First-principles data

| crystal | space group | case | experimental value | functional | remark | vacuum work function [eV] |
|---|---|---|---|---|---|---|
| GaSe | - | neutral Se-on-Ga antisite defect (SeGa) in a sheet, 36 atoms/cell | - | WC | doubtful | 4.94 |
| C49 TiSi2 | Cmcm | (001) surface, 7.1 Å film | TiSi2 (Fddd): work function = 4 eV (approximate mid-value of reported values) | PW91 | - | 4.48 |
| CuS$_{2}$ | Pa$\bar{3}$ | (001) surface plane, 11.5 Å thick layer | - | LDA | - | 5.36 |
| GeSiW | I4mm | (110) surface plane, 9.2 Å thick layer | - | rev-vdW-DF2 | - | 4.66 |
| PdTeSe | P3m1 | (11-20) surface, 5.9 Å film | - | PBEsol | - | 4.99 |
| MnP-type GeNi | - | (001) surface plane, 8.6 Å thick layer | - | LDA | - | 4.60 |
| Ge$_{2}$IrPt | Pmn2$_{1}$ | (100) surface plane, 7.4 Å thick layer | - | r2SCAN | - | 4.81 |
| ReSi$_{4}$V | - | (100) slab, ~8 Å thick ({001} of the parent tetragonal lattice), outermost Si replaced by Sn | - | r2SCAN | - | 4.85 |
| AlN | - | neutral Al vacancy (VAl) in a sheet, 32 atoms/cell | - | optB88-vdW | - | 5.25 |
| Ta3Mo3N4 | P4mm | (110) surface, 8.5 Å film | - | PBEsol | - | 3.61 |
| delta-AuSn | - | (11$\bar{2}$0) surface plane, 8.7 Å thick layer | - | PBEsol | - | 4.47 |
| Cd | I4/mmm | (101) surface, 13.9 Å film | Cd (P63/mmc): work function = 4.22 eV (relatively uncertain, contact potential difference) | LDA | - | 4.54 |
| CoNiAl2 | P4/mmm | (110) surface, 8.2 Å film | - | PBEsol | - | 4.73 |
| GeSSe | P3m1 | two-dimensional crystal, layer count 2 | - | PBE+D3 | doubtful | 5.97 |
| GeSb$_{2}$Se$_{4}$ | - | Cl on the Se site (ClSe) (next to 3 Ge) in a sheet, on 1 of 16 sublattice sites | - | PBEsol | doubtful | 5.04 |
| CaSi | - | (001) slab, slab thickness of about 8 Å | - | PBEsol | - | 3.43 |
| CoNiSi$_{2}$ | Pmc2$_{1}$ | (010) surface plane, 5.8 Å thick layer | - | PBE | - | 4.31 |
| BCSc | P6$_{3}$/mmc | (11$\bar{2}$0) surface plane, 4.4 Å thick layer | - | PBEsol | - | 3.42 |
| B$_{6}$Sr | Pm$\bar{3}$m | (110) surface plane, 14.8 Å thick layer | B6Sr (Pm-3m): work function = 2.67 eV (Richardson constant 0.14 A/cm2K2) | r2SCAN | - | 4.88 |
| MgCd3 | - | (111) film, about 10 Å thick, with Zn for the outermost Cd | - | PBE | - | 3.97 |
| RuCuAl4 | I422 | (100) surface, 5.9 Å film | - | r2SCAN | - | 4.37 |
| PdScZn | Cmcm | (100) surface plane, 6.4 Å thick layer | - | PBEsol | - | 4.00 |
| FeLaPtSi$_{2}$ | I$\bar{4}$m2 | (100) surface plane, 8.2 Å thick layer | - | PBE | doubtful | 4.02 |
| ordered Hf$_{0.5}$Zr$_{0.5}$N | P$\bar{6}$m2 | (11$\bar{2}$0) surface plane, 6.2 Å thick layer | - | PBE | - | 3.15 |
| Zr2CN | P4/nmm | (100) surface, 9.8 Å film | - | LDA | - | 3.30 |
| COY$_{2}$ | R$\bar{3}$m | (10$\bar{1}$0) surface plane, 6.0 Å thick layer | - | r2SCAN | - | 3.46 |
| B11 CuTi | - | (001) surface plane, 17.8 Å thick layer | - | PBE | - | 4.13 |
| 1H-CaAlSi | P-6m2 | (11-20) surface, 10.5 Å film | - | r2SCAN | - | 4.24 |
| CNNbTi | P4/mmm | (110) surface plane, 6.5 Å thick layer | - | PBEsol | - | 3.41 |
| rocksalt CdO | - | (110) surface plane, 5.0 Å thick layer | - | r2SCAN | - | 4.87 |
| B$_{2}$Hf | - | (11$\bar{2}$0) slab, approximately 8 Å thick, with Lu on the outermost Hf sites | - | WC | - | 3.27 |
| GeZr | Pnma | (100) surface plane, 10.6 Å thick layer | - | PBE | - | 2.78 |